Computed values

Calculations on HfZr2TiN4 (Pmm2) (Pmm2 order with 46% unlike pairs) with SevenNet-l3i5 (machine-learned potential) yield an energy relative to the Pmm2 order with 62% unlike pairs of -10.95 meV/atom.